Calculated properties

[r2SCAN+rVV10] BiZn2AlTe2 in P3m1: volume = 29.4 Å³/atom